Computed values

Crystal, Space group, System, Functional, Remark, Surface energy [J/m²]
Sc₂SbS(112̄0) surface, "R3m, no. 160", d_slab = 3.7 Å, r²SCAN+SOC, -, 0.79
hafnium niobium germanide (Hf₂NbGe), "P4/mmm, no. 123", "(110)-oriented surface, d_slab = 7.4 Å", vdW-DF3-opt2, doubtful: it includes the strain energy of another functional's geometry, 1.92
CuInS₂ (copper indium disulfide), "Pna2₁, no. 33", "(010)-oriented surface, d_slab = 7.7 Å", r²SCAN+D3(BJ), -, 0.66
Hf-Sn compound Hf₂Sn, "I4/mmm, no. 139", "(001)-oriented surface, d_slab = 19.2 Å", r²SCAN+rVV10, doubtful: it includes the strain energy of another functional's geometry, 3.02
Ti-Cu-Al compound TiCu₃Al₂, "P6₃/mmc, no. 194", "(101̄0)-oriented surface, d_slab = 3.5 Å", r²SCAN+rVV10, -, 2.11
Ru-Pt-Ga compound Ru₃PtGa₄, "R3̄m, no. 166", "(101̄0)-oriented surface, d_slab = 3.7 Å", vdW-DF2, doubtful: it includes the strain energy of another functional's geometry, 0.98
lanthanum hafnium arsenide (La₄HfAs₅), "I4, no. 79", "(110)-oriented surface, d_slab = 13.3 Å", PBEsol, -, 1.00
YScN2, I41/amd, "(110) surface, 13.3 Å film", PET-OMAD-S+D3(BJ) (machine-learned potential), -, 2.93
Fe-Pt-Cu compound FePtCu₂, "P4mm, no. 99", "(110)-oriented surface, d_slab = 9.5 Å", PBEsol, -, 2.12
Ba2In2Bi2P, C2/m, "(010) surface, 10.8 Å film", HSE06, doubtful: it includes the strain energy of another functional's geometry, 0.54
La₃B₂N₄(100) surface, "Immm, no. 71", d_slab = 3.6 Å, r2SCAN, -, 1.03
Ag-Al compound Ag₄Al₇, "C2/m, no. 12", "(001)-oriented surface, d_slab = 6.6 Å", PBEsol, -, 1.12